Simulation summary

Formula; System; Functional; Remark; Mean bond length of OH bound to 2 cations (at the polarization's positive face) [Å]; Mean Bader charge of OH bound to 2 cations (at the polarization's positive face) [e]
Pca2_1 Hf0.5Zr0.5O2 (111) slab in vacuum (2 cation layers); Ps along c, interleaved Hf and Zr atomic layers, H⁺(ads) on the negative surface and OH⁻(ads) on the positive, 1 each per 45 Å² cell; r2SCAN+rVV10; not checked against measurements; 2.30; -0.68